First-principles data

Task: estimate the HSE result for CsPbVBr6 in #5.
Answer: theoretical smallest direct band-gap energy Eg,dir 2.21 eV and theoretical electronic band gap Eg with SOC included 2.16 eV

Experimentally, YFeO3 (Pnma) has a band gap of 2.6 eV (n-type electrode).
Task: estimate the HSE result for YFeO3 in #12.
Answer: theoretical smallest direct band-gap energy Eg,dir 3.20 eV

Task: estimate the HSE result for Na3Ce3InS8 in #166.
Answer: theoretical smallest direct band-gap energy Eg,dir 1.25 eV

Q: What does HSE give for PaU2O8 in #51?
A: The theoretical smallest direct band-gap energy Eg,dir is 2.57 eV.

Q: What does HSE give for C28H18Br4CoF2N2O2 in #5?
A: The theoretical smallest direct band-gap energy Eg,dir is 3.12 eV.

Task: estimate the r2SCAN+rVV10 result for RbAgPbCl4 in #11.
Answer: theoretical smallest direct band-gap energy Eg,dir 3.58 eV and theoretical electronic band gap Eg with SOC included 2.89 eV

Task: estimate the HSE result for (NH4)2ReI6 in #128.
Answer: theoretical smallest direct band-gap energy Eg,dir 2.20 eV

Q: What does HSE give for NiTcCl6 in #162?
A: The theoretical smallest direct band-gap energy Eg,dir is 3.08 eV.

Q: What does HSE give for SrCuUS4 in #11?
A: The theoretical smallest direct band-gap energy Eg,dir is 0.63 eV.

Q: What does HSE give for TlAs3O8 in #147?
A: The theoretical smallest direct band-gap energy Eg,dir is 4.59 eV, the theoretical electronic band gap Eg with SOC included is 3.55 eV and the theoretical minimum direct band gap with spin-orbit coupling is 4.58 eV.

Task: estimate the HSE result for Sr3As2 in Pnma.
Answer: theoretical smallest direct band-gap energy Eg,dir 1.42 eV and theoretical electronic band gap Eg with SOC included 1.38 eV

Task: estimate the r²SCAN result for BaWN3 in #3.
Answer: theoretical smallest direct band-gap energy Eg,dir 1.52 eV and theoretical electronic band gap Eg with SOC included 1.21 eV